Computed values

HSE06 on r²SCAN geometries gives an In atom (bonded to 6 O at 2.11 to 2.37 Å) in amorphous In-Ga-Zn-O (In:Ga:Zn = 1:2:1) (defect-free, melt-quenched sample 4) (remark: such values missed their lab check, which had only other elements; a learned potential made the glass) a ¹¹⁵In quadrupolar coupling constant C_Q of 124 MHz.